Computed values

r2SCAN with HSE06 band edges gives ZrTe3 deposited on InGaAs2(001) (remark: this method failed its lab check) a barrier height Φ_Bn of 0.01 eV and a barrier height Φ_Bp of 0.50 eV.

r2SCAN+rVV10 with HSE06 band edges gives HfS2(0001) covered by Ti2O(0001) (remark: this method failed a lab check: a barrier's change between two metals on one substrate) a barrier height Φ_Bn of 0.20 eV and a barrier height Φ_Bp of 1.64 eV.

r2SCAN+rVV10 with HSE06 band edges predicts that Cd(0001) bonded to TiO2(101) (anatase type) has a barrier height Φ_Bn of 0.17 eV.

r2SCAN with HSE06 band edges gives Ca5Au3 deposited on Si(111) (remark: this method failed its lab check) a barrier height Φ_Bn of 0.49 eV and a barrier height Φ_Bp of 0.63 eV.

r2SCAN+rVV10 with HSE06 band edges gives BaS(100) covered by TiAl3(101) (remark: this method failed a lab check: a barrier's change between two metals on one substrate) a barrier height Φ_Bn of 0.31 eV and a barrier height Φ_Bp of 2.75 eV.

r2SCAN with HSE06 band edges predicts that ZrTe3 deposited on Ge(110) (remark: this method failed its lab check) has a barrier height Φ_Bn of 0.69 eV and a barrier height Φ_Bp of -0.03 eV.

r2SCAN+rVV10 with HSE06 band edges gives the IrTe2/1L-PtS2 contact (remark: this method failed a lab check: a barrier's change between two contacts, against spectra) a barrier height Φ_Bn of 0.868 eV and a barrier height Φ_Bp of 1.783 eV.

r2SCAN with HSE06 band edges predicts that Ca2In deposited on InP(100) (remark: this method failed its lab check) has a barrier height Φ_Bn of -0.03 eV and a barrier height Φ_Bp of 1.37 eV.

r2SCAN+rVV10 with HSE06 band edges predicts that CdZnTe2(100) [zincblende (110)] covered by ZrSiSe(001) (remark: this method failed a lab check: a barrier's change between two metals on one substrate) has a barrier height Φ_Bn of 1.06 eV and a barrier height Φ_Bp of 0.47 eV.

r2SCAN+rVV10 with HSE06 band edges predicts that Mg2Si(111) covered by MnAs(10-10) (remark: this method failed a lab check: a barrier's change between two metals on one substrate) has a barrier height Φ_Bn of 0.08 eV and a barrier height Φ_Bp of 0.46 eV.

r2SCAN with HSE06 band edges predicts that AuSn on Ge(111) (remark: this method failed its lab check) has a barrier height Φ_Bn of 0.67 eV and a barrier height Φ_Bp of -0.02 eV.

r2SCAN with hybrid band edges predicts that Ta0.6Hf0.4O2.3 in contact with Si (remark: a learned potential made the glass; this method failed its lab check) has a conduction band offset of Ta0.6Hf0.4O2.3 with respect to Si of 0.899 eV and a valence band offset of Si with respect to Ta0.6Hf0.4O2.3 of 3.616 eV.